Simulation summary

| Formula | Space group | System | Method | Dimensionless figure of merit at 900 K, optimized over hole concentration, with the phonon thermal conductivity scaled from 300 K |
|---|---|---|---|---|
| ordered SiTe0.5S0.5 | #9 | temperature: 900, bands: hse06, carriers: holes, doping: 19 | derived from AMSET without the carriers' screening of phonons (r2SCAN's bands fitted to HSE06's, with spin-orbit coupling), and from the phonons' Boltzmann equation (r2SCAN+rVV10) | 0.64 |
| Cu2ZnTiTe4 | P-42m | temperature: 300 | derived from AMSET without the carriers' screening of phonons (r2SCAN's bands fitted to HSE06's, with spin-orbit coupling), and from the phonons' Boltzmann equation (r2SCAN) | 0.72 |
| Cu2SiTe3 | #9 | temperature: 300 | derived from AMSET without the carriers' screening of phonons (r2SCAN's bands fitted to HSE06's, with spin-orbit coupling), and from the phonons' Boltzmann equation (r2SCAN) | 1.27 |
| half-Heusler ZrPdPb | F-43m | temperature: 300 | derived from AMSET without the carriers' screening of phonons (r2SCAN's bands fitted to HSE06's, with spin-orbit coupling), and from the phonons' Boltzmann equation (r2SCAN) | 1.24 |
| PbCoPa | #216 | temperature: 900, bands: hse06, carriers: holes, doping: 19 | derived from AMSET without the carriers' screening of phonons (r2SCAN's bands fitted to HSE06's, with spin-orbit coupling), and from the phonons' Boltzmann equation (r2SCAN) | 0.97 |
| MgAg2GeTe4 | #121 | temperature: 900, bands: hse06, carriers: holes, doping: 19 | derived from AMSET without the carriers' screening of phonons (r2SCAN's bands fitted to HSE06's, with spin-orbit coupling), and from the phonons' Boltzmann equation (r2SCAN) | 2.10 |
| Nb3LaS6 | #182 | temperature: 300 | derived from AMSET without the carriers' screening of phonons (r2SCAN's bands fitted to HSE06's, with spin-orbit coupling), and from the phonons' Boltzmann equation (r2SCAN+rVV10) | 0.5 |
| BaPTe3 | #14 | temperature: 300 | derived from AMSET without the carriers' screening of phonons (r2SCAN's bands fitted to HSE06's, with spin-orbit coupling), and from the phonons' Boltzmann equation (r2SCAN) | 0.44 |